compound	space group	system	functional	remark	result
In₄Se₃S	-	sheet, strained +2% along both in-plane axes	PBE	-	mean nearest-neighbor separation 2.654 Å; thickness between the outermost atoms 5.342 Å; minimum first-shell distance around Se 2.690 Å; largest Se–ligand distance in the first coordination shell 2.710 Å
SnCuO2	P4mm	-	r2SCAN+rVV10	doubtful	near-Fermi-level density of states (DOS, window half-width ≈ 0.2 eV) 0.275 states/eV per atom